Computed values

Q: What does HSE06 give for a peroxo defect of charge +2 arising from hole self-trapping in noncrystalline In-Zn oxide (In:Zn molar ratio 1:5) (on atoms within a few Å of an O site at the top of the valence band, originally bonded to Zn at 1.88 Å, Zn at 2.01 Å, Zn at 2.06 Å, Zn at 2.09 Å) (remark: a learned potential made the glass; not checked against measurements, and a related check on crystals missed; a single hole may be bound too weakly; one site in one model)?
A: The effective Hubbard correlation energy U of the defect is -0.74 eV.

Task: estimate the ωB97M-V//ωB97X-D3(BJ) result for the CO⁺ + MnH + 2e⁻ fragmentation channel of gas-phase MnH(CO) under electron impact (remark: not checked against measurements; unsure, as CCSD(T) disagrees; a ground state's spin is unsure).
Answer: thermodynamic threshold energy at 0 K 14.92 eV